Compound & Space group & Case & Functional & Remark & ²⁹Si a_iso [MHz] & Anisotropic HF interaction constant b for ²⁹Si (defined by A∥ = a + 2b) [MHz] \\
\hline
diamond cubic Si & Fd-3m & C on Si's site next to Pt on Si's site, charge -1, spin 1/2, about Cs symmetry, nucleus: Si with 4 Si at 2.35 to 2.37 Å, 6.02 Å from the atom with the most spin, mean of 2 alike & PBEsol on HSE06 geometries & the isotropic part lacks core polarization & -30.3 & -2.83 \\